Calculated properties

PET-OMat-S (machine-learned potential) gives trigonal aluminum tantalum carbide (AlTaC2) [P3m1] a formation energy of 0.05 eV atom⁻¹.
DFT-LDA gives AsGaN2 [P3m1] (remark: doubtful: it includes the strain energy of another functional's geometry) a formation energy of 0.15 eV atom⁻¹.
MACE-MPA-0 (machine-learned potential) predicts that monoclinic hafnium titanium sulfide (HfTiS4) [P21/m] has a formation energy of -1.31 eV atom⁻¹.
DFT (PBE) predicts that trigonal PbGe2Te3 [P-3m1] has a formation energy of -0.17 eV atom⁻¹.